DFT results

Crystal; Symmetry; Theory; Remark; Result; measured
AsIrSr; No. 198; PBEsol; -; resistivity of a square wire of width 8 nm at room temperature 78.5 μΩ-cm; -
F4O3Ta2; No. 127; r2SCAN; -; formation energy -3.26 eV/atom; -
InS2Ta; No. 187; r2SCAN; -; formation energy -1.01 eV/atom; -
Cu2ZnCl4; I-42m; r2SCAN+rVV10; without LO-TO splitting; highest phonon wavenumber at q = 0 (without LO–TO splitting) 288 cm-1; -
BiNaPb; No. 65; r2SCAN+rVV10; -; net magnetic moment μ 0.00 μ_B/atom; -
TbTl; Pm-3m; PBEsol, Reuss's bound at 300 K; -; Reuss lower bound on the bulk modulus at room temperature from GGA-PBEsol 59.5 GPa; -
F4NbOTl; No. 40; HSE06; -; "calculated direct gap E_g^dir 4.30 eV; calculated E_g^SOC 4.10 eV"; -
KGeF3; R3m; HSE06; -; calculated band-gap energy 5.50 eV; -
Be2CuPd; No. 225; PBEsol with the coupling to phonons; -; linear specific heat coefficient 4.20 mJ/(mol K²); -
KNO2; Imm2; r2SCAN; -; formation energy -0.98 eV/atom; KNO2 (phase not stated): formation enthalpy = -88.5 kcal/mol (298 K)
rhombohedral lead zirconate; No. 160; r2SCAN, of the electrons alone, at long wavelengths; -; "refractive index (RI) 2.321; double refraction 0.054"; PbZrO3 (Pbam): refractive index = 2.18 (at 589 nm, middle principal value)
Li4HgP2; R-3m; r2SCAN+rVV10; without LO-TO splitting; highest phonon wavenumber at q = 0 (without LO–TO splitting) 412 cm-1; -
Ni3CdInS2; R-3m; r2SCAN; -; formation energy -0.46 eV/atom; -
Zn2NF; Pna21; HSE06; -; calculated band-gap energy 2.42 eV; Zn2NF (phase not stated): band gap = 2.8 eV
GePtS3; No. 51; a learned potential, on a structure that the potential relaxed and DFT didn't; -; "mean atomic volume of the structure optimised with a machine-learned potential and not with DFT 20.89 Å3/atom; energy of formation ΔE_f from a machine-learned interatomic potential at the geometry optimized with that potential rather than DFT -0.427 eV/atom; MLP-predicted formation energy with respect to competing phases for a structure relaxed by the MLP only, without DFT 52 meV per atom"; -
Br12Ca7Hg5O6; No. 6; an optimally tuned hybrid (PBE-based); -; "tuned percentage of short-range HF exchange 44.3 %; spatial spread of the Wannier orbital on which the hybrid functional is tuned 2.23 Å²"; -